Formula	Symmetry	System	Functional	Remark	Result
La6WO12	R-3, #148	V_W	r²SCAN with HSE06 band edges	-	transition level (+3/+4) above E_v 0.11 eV
SrIrAgGe	P4/nmm, #129	-	DFT-r2SCAN	-	principal component of the electric field gradient at the iridium site 16.6 ×10²¹ V/m²; η of the EFG at Ir 0.00
RuIrGa2	P4/mmm, #123	Mössbauer signal from 193Ir nuclei	DFT-r2SCAN	-	Mössbauer quadrupole splitting of iridium -1.01 mm/s; principal component of the electric field gradient at the iridium site -6.57 ×10²¹ V/m²; η of the EFG at Ir 0.00
Hf2CoRh	P4/mmm	-	r²SCAN+SOC	-	magnetic anisotropy energy density -0.62 MJ/m³; E_MAE -0.26 meV per magnetic atom
dicesium uranyl tetrabromide	P21/c, #14	calculated at 300 K	r²SCAN+rVV10	-	lattice thermal conductivity along the a axis 0.26 W/m-K
CaMg3GeN4	Cm, #8	O_N, 2a site at x = 0.73, y = 0, z = 0.33, in equilibrium with the competing phases the host would decompose into	r²SCAN with HSE06 band edges	further charges may be stable	E_form at the VBM (q = +1) -0.27 eV
quadruple perovskite NaCu3V4O12	-	-	DFT-r2SCAN	-	magnon band width 505 meV
VMnAl	P3m1, #156	-	DFT-r2SCAN	-	distance to the convex hull 41 meV per atom